Crystal & System & Functional & Remark & Thermochemical threshold E_th(0 K) [eV] \\
\hline
gas-phase dissociative ionization e⁻ + AsH2(SMe) → AsH2 + SMe⁺ + 2 e⁻ & - & B2GP-PLYP-D3(BJ)//ωB97X-D3(BJ) & not checked against measurements & 11.54 \\
gas-phase electron-impact dissociative ionization e + Ge(SiH3)2 → Ge(SiH3)⁺ + SiH3 + 2e & - & PBE0-D3(BJ)//ωB97X-D3(BJ) & not checked against measurements & 10.03 \\
gas-phase dissociative ionization e⁻ + HfH(iPr)3 → HfH(iPr)2⁺ (rearranged) + iPr + 2 e⁻ & - & B2GP-PLYP-D3(BJ)//ωB97X-D3(BJ) & not checked against measurements & 8.54 \\
gas-phase dissociative electron attachment e⁻ + i-Si4H10 → SiH(SiH3)2 + SiH3⁻ & - & ωB97M-V//ωB97X-D3(BJ) & not checked against measurements & 1.74 \\
gas-phase dissociative electron attachment e⁻ + NMe2Pr → CH2NMe2⁻ + C2H5 & parent molecule: N,N-dimethylpropylamine & PBE0-D3(BJ)//ωB97X-D3(BJ) & not checked against measurements & 3.65 \\
gas-phase electron-impact dissociative ionization e + GaH2Cl → GaHCl⁺ + H + 2e & - & PBE0-D3(BJ)//ωB97X-D3(BJ) & not checked against measurements & 10.74 \\
reaction GaCl2(g) + e⁻ → GaCl⁻(g) + Cl(g) & - & PBE0-D3(BJ)//ωB97X-D3(BJ) & not checked against measurements & 1.84 \\
gas-phase ion-pair formation e⁻ + AlCl2(dmae) → AlCl2⁻ + dmae⁺ (rearranged) + e⁻ & dmae: 2-dimethylaminoethoxo & r2SCAN-D4//ωB97X-D3(BJ) & not checked against measurements & 8.80 \\
the gas-phase dissociative ionization e⁻ + AsH2(OEt) → AsH2⁺ + OEt + 2 e⁻ & - & B2GP-PLYP-D3(BJ)//ωB97X-D3(BJ) & not checked against measurements; a structure keeps a stray imaginary mode & 12.20 \\
gas-phase dissociative ionization e⁻ + AuMe(NH3) → Au(NH3)⁺ + CH3 + 2 e⁻ & - & CCSD(T)//ωB97X-D3(BJ) & not checked against measurements & 10.18 \\
gas-phase dissociative ionization e⁻ + AlCpCl2 → AlCl2⁺ + Cp + 2 e⁻ & - & ωB97M-V//ωB97X-D3(BJ) & not checked against measurements & 11.25 \\
the gas-phase dissociative ionization e⁻ + CrO2HEt → CrO2Et⁺ + H + 2 e⁻ & - & r2SCAN-D4//ωB97X-D3(BJ) & not checked against measurements & 11.23 \\
gas-phase negative ion formation via e⁻ + AsH2 → AsH + H⁻ & - & r2SCAN-D4//ωB97X-D3(BJ) & not checked against measurements & 2.26 \\
the gas-phase ion-pair formation e⁻ + GaMe3(NH3) → GaMe3⁻ + NH3⁺ + e⁻ & - & PBE0-D3(BJ)//ωB97X-D3(BJ) & not checked against measurements & 10.81 \\
gas-phase electron-impact dissociative ionization e + NbO2Cl → NbO2⁺ + Cl + 2e & - & B2GP-PLYP-D3(BJ)//ωB97X-D3(BJ) & not checked against measurements & 12.42 \\
gas-phase dissociative electron attachment e⁻ + EtPO3H2 → CH2P(O)(OH)2⁻ + CH3 & parent molecule: ethylphosphonic acid & r2SCAN-D4//ωB97X-D3(BJ) & not checked against measurements & 1.82 \\
gas-phase dissociative ionization e⁻ + YCl2(OMe) → YCl(OMe)⁺ + Cl + 2 e⁻ & - & CCSD(T)//ωB97X-D3(BJ) & not checked against measurements & 11.32 \\
gas-phase dissociative ionization e⁻ + Ga(NMe2) → Ga + NMe2⁺ + 2 e⁻ & - & B2GP-PLYP-D3(BJ)//ωB97X-D3(BJ) & not checked against measurements; a ground state's spin is unsure; the ion is taken intact, though it has a lower isomer & 12.01 \\
the gas-phase dissociative ionization e⁻ + Ru(O)H → RuO + H⁺ + 2 e⁻ & - & PBE0-D3(BJ)//ωB97X-D3(BJ) & not checked against measurements & 16.32 \\
gas-phase dissociative ionization e⁻ + YMeCl2 → YCl2⁺ + CH3 + 2 e⁻ & - & PBE0-D3(BJ)//ωB97X-D3(BJ) & not checked against measurements & 9.39 \\
gas-phase dissociative ionization e⁻ + RuCpEt(CO) → RuCp(CO) + C2H5⁺ + 2 e⁻ & - & B2GP-PLYP-D3(BJ)//ωB97X-D3(BJ) & not checked against measurements & 11.28 \\
gas-phase ion-pair formation e⁻ + Si(OH)(OMe)2 → Si(OMe)2⁺ + OH⁻ + e⁻ & - & ωB97M-V//ωB97X-D3(BJ) & not checked against measurements & 10.09 \\
electron-impact ion-pair formation from gas-phase GeF3 giving GeF2⁺ and F⁻ & - & CCSD(T)//ωB97X-D3(BJ) & not checked against measurements & 11.11 \\
gas-phase dissociative electron attachment e⁻ + Nb(NtBu)(NEt2)2 → Nb(NEt2)2 + NtBu⁻ & - & PBE0-D3(BJ)//ωB97X-D3(BJ) & not checked against measurements & 4.94 \\